First-principles data

## β-Si₃N₄(101̄0) slab capped with 4.5 NH₂/nm² and 4.5 NH/nm², etch step (*N)SiF3 + HF(g) + H2O(g) → *NH + H2O(g) + SiF4(g) (HF breaking the last Si-N back bond, with H2O as the proton's relay; once the site has reacted with 2 HF; the site also has a dative bond to *NH2), in-plane cell area of 1.32 nm²
transition-state theory on rev-vdW-DF2//r²SCAN+rVV10 results
remark: r2SCAN+rVV10 missed its lab check on barriers
log base 10 of the per-second reaction rate constant of the adsorbed species at 25 °C: -4.4
log base 10 of the per-second reaction rate constant of the adsorbed species at 250 °C: 2.8
log base 10 of the per-second reaction rate constant of the adsorbed species at 600 °C: 6.5

## P42/nmc tetragonal HfO₂, In on 6.25% of cation sites, compensating O vacancies on 1.56% of O sites, polar-phase (111) in-plane lattice, ε∥ = -2%, this phase in its lowest-energy epitaxial orientation, single quasirandom Hf₃₀In₂O₆₃ supercell
r²SCAN+rVV10 results
remark: this method missed its lab check; the tetragonal cell is distorted, and is tetragonal only on average
energy relative to the polar orthorhombic Pca2_1 film: 17.1 meV per formula unit

## oxygen-doped 4H-SiC (P6_3mc) with [O_Si] = 7.6×10²⁰ cm⁻³ (1.56% of that sublattice), neutral dopants in a periodic supercell, hexagonal site with 4 C neighbours, lattice fixed at the undoped host's r2SCAN values, site symmetry m, without spin-orbit coupling
LAK on r²SCAN geometries results
remark: not checked against measurements; another form is close in energy, and other methods may prefer it
calculated average energy of the next-to-lowest majority-spin dopant-induced band in the gap, from the valence band edge: 0.49 eV
calculated lowest energy of the second-lowest majority-spin impurity band in the forbidden gap, measured from the valence-band maximum: 0.43 eV
calculated E_top of the second-lowest majority-spin gap impurity band, referenced to EV: 0.60 eV
filling fraction of the second-lowest in-gap impurity band in the majority-spin channel: 100 %
on-site O contribution to the second-lowest majority-channel impurity band in the forbidden gap: 23 %
share of the second-lowest majority-spin intragap impurity band carried by the host atoms adjacent to the O dopant: 43 %

## single Zr atom on suspended single-layer GaS with one V_S in the top face
RPBE on r²SCAN+rVV10 geometries results
remark: the same calculation in r2SCAN+rVV10 missed its lab check; a lower state that displaces an atom of the sheet isn't counted
binding energy at the most stable site, relative to the free atom (positive = bound): 4.42 eV
most favourable site energy, adatom on the perfect sheet taken as zero: -1.48 eV

## Ge (germanium), substitutional Cd atom, at the measured lattice, charge 0, spin 1, about C3v symmetry, nucleus: Ge with 4 Ge at 2.44 to 2.45 Å, 3.93 Å from the atom with the most spin, mean of 3 alike
HSE06 hybrid DFT results
remark: probably depends on the cell's size; sensitive to the k-mesh
net spin within the atom's Voronoi cell: 0.023 electrons
s-projected spin magnetization within the atom's PAW sphere: 0.001 electrons
integrated p spin density inside the atomic PAW sphere: 0.014 electrons
d-orbital spin population in the atom's PAW sphere: 0.001 electrons

## low quartz (silicon dioxide), Hg-on-Si substitution, charge -1, spin 1/2, about C2 symmetry, nucleus: O with 1 Si at 1.59 Å and 1 Hg at 1.98 Å, 1.98 Å from the atom with the most spin, mean of 2 alike
PBEsol on HSE06 geometries results
¹⁷O Fermi contact term: -7.86 MHz
uniaxial hyperfine constant b of the oxygen-17 nucleus (A∥ = a + 2b): -20.0 MHz
CQ(¹⁷O): -6.22 MHz
net spin within the atom's Voronoi cell: 0.122 electrons

## Si (silicon), Sb–Si defect pair (Sb_Si–Siᵢ), total magnetization 0 μB (charge +1) and 1 μB (charge 0), defect in a metastable atomic configuration at charges +1 and 0
r2SCAN meta-GGA results
ΔQ (+1/0): 1.19 amu^½ Å
max. atomic displacement, +1/0: 0.10 Å

## ordered Hf₀.₅Zr₀.₅O₂ in Pc, Ga–N defect pair (Ga_Hf–N_O), polar orthorhombic phase, Hf and Zr in alternate (001) planes, charge -1, spin 1/2, on the O site with 2 Hf and 1 Zr at a mean 2.11 Å, about C1 symmetry, nucleus: N with 1 Ga at 1.95 Å, 1 Hf at 2.22 Å and 1 Zr at 2.25 Å, part of the defect and with the most spin
r²SCAN on HSE06 geometries results
remark: this charge is never the stable one; in a test radical the isotropic part was over 25% off the all-electron value
isotropic ¹⁴N hfcc: 50.5 MHz
dipolar hyperfine coupling T of ¹⁴N (A∥ = A_iso + 2T): 38.5 MHz